{"compound": "ordered Ge0.4Si0.6", "space_group": "Imma", "system": "+2% equibiaxial strain in (010), other strain components zero", "method": "r2SCAN", "harmonic mean of the directional hole effective masses [mₑ]": 0.158, "elastic strain energy [meV per atom]": 10.82, "average of the two in-plane principal stresses (tension taken as positive) [GPa]": 4.060}
{"compound": "CsPbSiO3F", "space_group": "P-6m2", "method": "PBEsol", "harmonic mean of the directional hole effective masses [mₑ]": 0.751}
{"compound": "C6H8N2O2S", "space_group": "P21/c", "method": "r2SCAN+D3(BJ)", "remark": "doubtful", "harmonic mean of the directional hole effective masses [mₑ]": 4.297}
{"compound": "CH4N2Se", "space_group": "P21212", "method": "TASK", "remark": "doubtful", "harmonic mean of the directional hole effective masses [mₑ]": 1.698}
{"compound": "InAlB2P4", "space_group": "I-42m", "method": "WC", "harmonic mean of the directional hole effective masses [mₑ]": 0.275}
{"compound": "Hf2PtNiSi2", "space_group": "R3m", "method": "WC", "harmonic mean of the directional hole effective masses [mₑ]": 0.687}
{"compound": "Cs2BaCd2Te4", "space_group": "C2/m", "method": "PBEsol", "remark": "doubtful", "harmonic mean of the directional hole effective masses [mₑ]": 0.660}
{"compound": "Mg2SnSi2O8", "space_group": "C2/m", "method": "mBJ", "harmonic mean of the directional hole effective masses [mₑ]": 3.517}
{"compound": "Ir4Bi4TeS3", "space_group": "R3", "method": "LAK", "harmonic mean of the directional hole effective masses [mₑ]": 0.410, "optical transition energy (median) [eV]": 2.751}
{"compound": "Hf2Ti2SnS10", "space_group": "C2/m", "system": "under biaxial strain of +1.6% in the (100) plane", "method": "rev-vdW-DF2", "harmonic mean of the directional hole effective masses [mₑ]": 0.683, "elastic strain energy [meV per atom]": 2.869, "average of the two in-plane principal stresses (tension taken as positive) [GPa]": 1.456}
{"compound": "Ti3Pt2NiSi3", "space_group": "P3m1", "system": "+2% [11-20] uniaxial strain, lateral dimensions fixed", "method": "AK13", "harmonic mean of the directional hole effective masses [mₑ]": 0.944}
{"compound": "C12H6N2O2S2", "space_group": "P21/c", "system": "at p = 6 GPa", "method": "rev-vdW-DF2", "harmonic mean of the directional hole effective masses [mₑ]": 1.586}
{"compound": "ZrGe2Si3N8", "space_group": "Pm", "method": "SCAN", "remark": "doubtful", "harmonic mean of the directional hole effective masses [mₑ]": 1.441}
{"compound": "barium chromate", "space_group": "I41/a", "system": "-1.5% [100] uniaxial strain, lateral dimensions fixed", "method": "TM", "remark": "doubtful", "harmonic mean of the directional hole effective masses [mₑ]": 2.331}
{"compound": "COSe", "space_group": "R3m", "system": "+4.5% equibiaxial strain in (10-10), other strain components zero", "method": "TASK", "remark": "doubtful", "harmonic mean of the directional hole effective masses [mₑ]": 3.682}
{"compound": "Ga2SnSi3O11", "space_group": "P1", "method": "r2SCAN+D3(BJ)", "remark": "doubtful", "harmonic mean of the directional hole effective masses [mₑ]": 6.237}